Computed values

crystal, space group, system, functional, remark, result, experiment
NbCoP, P31m, -, PBEsol, -, N(E) within ~0.4 eV of E_F 0.783 states/eV per atom, -
Au6Ag5Sn intermetallic, C2/m, "(010) surface plane, 13.1 Å thin film", EV93, -, workfunction 3.84 eV, -
MgPd2Cu intermetallic, Fm-3m, "(110) surface plane, 6.4 Å thin film", HSE06, doubtful, workfunction 4.32 eV, -
Ca4NAsTe, Cmcm, "S substituting for As, 1 in 4", HSE06, -, calculated largest E_g near the Fermi energy 1.633 eV; calculated energy gap between occupied and unoccupied states 0.000 eV, -
CrPO5, -, ultrathin sheet, mBEEF, -, E_vac − E_CBM 6.24 eV, -
Bi2Ti4O11, P-1, "S substituting for O (site 5 of 6), 1 in 22", MACE-MPA-0+D3(BJ) (machine-learned potential), -, substitutional energy 4.13 eV, -
Co3AuSn2, -, "(10-10) film, about 11 Å thick (on the ordered crystal's own axes), with Bi for the outermost Sn", PBEsol, -, ⟨d_NN⟩ 2.543 angstrom; geometric thickness (center to center of the outermost atoms) 10.38 angstrom; substituent–host nearest-neighbor distance in the film 2.627 angstrom, -
YSeO3F, P21/c, "(001) surface, 7.0 Å film", r2SCAN, -, E_vac − E_CBM 1.75 eV, -
L12 PtFe3, -, "substitutional Ru on the Pt site (RuPt), 1-in-8 replacement", BEEF-vdW, doubtful, net spin magnetic moment per cell 68.59 μ_B, -
Cd2Zn4SeTe5, P3m1, "neutral Cd vacancy (site 2 of 2), 36-atom cell, from the pure elements", PBEsol, -, E_f 1.73 eV, -
cesium potassium rhodium chloride Cs2KRhCl6, Fm-3m, "(110) surface plane, 11.2 Å thin film", HSE06, -, ⟨d_NN⟩ 2.661 angstrom; vertical distance between the film's topmost and bottommost nuclei 10.73 angstrom; min. internuclear distance 2.318 angstrom, -
L12 Cu3Pd, -, "substitutional As on the Cu site (AsCu), 16.7% As doping", r2SCAN, -, N(E) within ~0.4 eV of E_F 0.350 states/eV per atom, -
LaAuSi, Cmcm, -, r2SCAN, -, N(E) within ~0.4 eV of E_F 0.480 states/eV per atom; G_H 45.71 GPa; VRH Young's modulus 118.1 GPa; Voigt-Reuss-Hill Poisson ratio ν_VRH 0.292; longitudinal wave speed c_L in a polycrystal 4.255 km/s; transverse acoustic velocity v_T in polycrystalline form 2.305 km/s, -
Al4P2AsSb, P3m1, -, PBEsol+D3(BJ), doubtful, electron effective mass m* 0.36 m_0, -
cadmium zinc sulfide CdZn3S4, R3m, "(11-20) surface plane, 3.9 Å thin film", HSE06, -, ⟨d_NN⟩ 2.283 angstrom; vertical distance between the film's topmost and bottommost nuclei 2.618 angstrom; min. internuclear distance 2.255 angstrom, -
cobalt silicide Co5Si, P4/mmm, "(110) surface plane, 7.3 Å thin film", PBEsol, -, ⟨d_NN⟩ 2.303 angstrom; vertical distance between the film's topmost and bottommost nuclei 6.005 angstrom; min. internuclear distance 2.242 angstrom, -
PdPt5Ge2Si, Cm, -, PBEsol, -, N(E) within ~0.4 eV of E_F 0.216 states/eV per atom, -
platinum copper antimonide Pt6Cu5Sb, Immm, "(001) surface plane, 5.9 Å thin film", r2SCAN, -, E_surf 2.11 J/m2, -
SnZrO3, R-3, -, r2SCAN, -, directionally averaged hole effective mass (harmonic mean) 0.578 m_0, -
potassium chromium disulfide (KCrS2), R3m, "substitutional Ti on the Cr site (TiCr), 1-in-7 replacement", TM, doubtful, net spin magnetic moment per cell 17 μ_B; maximum atom-resolved spin moment 2.936 μ_B, -
Sc2Pd2Ag intermetallic, P4/mbm, "neutral antisite Sc on the Ag sublattice (ScAg), supercell of 30 atoms", HSE06, -, N(E) within ~0.4 eV of E_F 0.577 states/eV per atom, -
scandium gold silicide ScAu2Si, Cmcm, "(001) surface plane, 13.9 Å thin film", PBEsol, -, N(E) within ~0.2 eV of E_F 0.487 states/eV per atom, -
gallium aluminum nitride Ga3AlN4, R3m, "neutral Ga vacancy (VGa) (site 2 of 3), supercell of 32 atoms", PBEsol, doubtful, calculated largest E_g near the Fermi energy 0.891 eV, "Al0.25Ga0.75N (alloy, amorphous): optical gap 4.1 eV (film, from transmission cutoff near 300 nm, UV-visible transmission)"
Mg2Rh4AlSi, P4/mmm, -, MACE-MPA-0 (machine-learned potential), -, mean atomic volume 13.9 Å3/atom, -